With r2SCAN + harmonic transition-state theory, we obtain for host O atom near the interface of a-HfO$_2$ on a-InGaZn$_4$O$_7$ (6.6 Å into the amorphous InGaZn4O7 from interface 2, total charge +1, reaction: O-H → H on another O, sought towards the channel's middle) (remark: one path at one site in one model; only H's modes are counted; no tunnelling; not checked against measurements) a kinetic isotope effect on the reverse rate, hydrogen over deuterium (at 125 °C) of 3.9 and a kinetic isotope effect on the reverse rate, hydrogen over deuterium (at 400 °C) of 2.4.